compound, symmetry, case, method, theoretical maximum gap around the Fermi energy [eV], theoretical energy gap between occupied and unoccupied states [eV]
SnZnO2, P-1, "neutral Sn vacancy (4-fold site), 32-atom cell", HISS, 2.088, 2.088
In5Al3As2Sb6, "Pm, No. 6", "point defect Se_As (next to 3 Al and 1 In), 1-in-4 replacement", r²SCAN+rVV10, 0.249, 0.000